## Ni2MgSc8 in C2/m, No. 12
DFT-r2SCAN results
atomic volume: 21.9 A^3/atom

## K2As2P in Fmmm, No. 69
r2SCAN+rVV10 results
mean Bader basin volume V_Bader of K: 22.4 Å^3
mean Bader basin volume V_Bader of As: 34.9 Å^3
mean Bader basin volume V_Bader of P: 34.9 Å^3

## Zn3CuMg2 in R-3m, No. 166
DFT-r2SCAN results
single-crystal elastic constant C11: 164 GPa
single-crystal elastic constant C12: 47.7 GPa
single-crystal elastic constant C13: 41.3 GPa
single-crystal elastic constant C33: 176 GPa
single-crystal elastic constant C44: 56.4 GPa
single-crystal elastic constant C14: 12.3 GPa

## PaMnBr6 in R-3, No. 148
r2SCAN+U+rVV10 results
net spin moment: 0.75 μB per atom

## RbGdS2O8 in P2/c, No. 13
DFT-HSE06 results
calculated band gap: 7.56 eV

## Ru4CuGa5 in P4/mmm
DFT-r2SCAN results
ωp: 5.42 eV
vF,rms: 5.07 ×10⁵ m/s
ρ0λ product: 10.3 ×10⁻¹⁶ Ω m²
min. plasma freq.: 3.59 eV
largest intraband plasma frequency: 6.13 eV
ρ0λ along the best axis: 7.98 ×10⁻¹⁶ Ω m²

## PuCe3Tl3S8 in R-3m, No. 166
r2SCAN+rVV10 results
formation enthalpy: -1.69 eV per atom

## SnPd4 in Fdd2, No. 43, Sn-119 Moessbauer spectrometry
DFT-r2SCAN results
Sn isomer shift relative to CaSnO3 or SnO2: 1.52 mm/s
QS(Sn): -0.44 mm/s
main component Vzz of the EFG tensor at Sn: 5.23 ×10²¹ V/m²
EFG asymmetry (Sn): 0.24

## Cr6CN2 in P-31m, No. 162
DFT-r2SCAN results
net spin moment: 0.00 μB per atom

## GaNi6Ge in P4/mmm, No. 123
DFT-r2SCAN results
mean ε2 over 800–2500 nm (interband only, no Drude term): 66

## Sn2Ga3NiLa3 in P-62m, No. 189
DFT-r2SCAN results
atomic volume: 24.6 A^3/atom

## AuNb4C2O in P-6m2, No. 187
DFT-r2SCAN results
niobium 4d occupation number per atom: 3.7
occupied Nb 4d band center relative to the Fermi level: -3.37 eV
gold 5d occupation number per atom: 9.6
occupied Au 5d band center relative to the Fermi level: -4.62 eV
carbon 2p occupation number per atom: 3.2
occupied C 2p band center relative to the Fermi level: -4.96 eV

## IrRh2Mg3Y3 in P-62m, No. 189
DFT-r2SCAN results
bulk modulus B0: 90 GPa

## In2AgBa in Cmcm, No. 63
DFT-r2SCAN results
wavelength at the reflectance minimum: 630 nm
reflectance R(λ_dip): 51 %

## Au2Pt15La2 in R-3m, No. 166
DFT-r2SCAN results
calculated band gap in the presence of spin-orbit coupling: 0.00 eV

## Ga4Sc3Y in P4/mmm, No. 123
DFT-r2SCAN results
mean Bader basin volume V_Bader of Y: 16.4 Å^3
mean Bader basin volume V_Bader of Sc: 12.6 Å^3
mean Bader basin volume V_Bader of Ga: 25.8 Å^3